{"compound": "V2Ag4GaSi", "space_group": "R-3m", "method": "DFT (PBE)", "magnetization M [μB/atom]": 0.59}
{"compound": "Cs2BaV4O12", "space_group": "P4/mmm", "method": "PBE+U", "largest atomic spin magnetic moment [μ_B]": 0.000}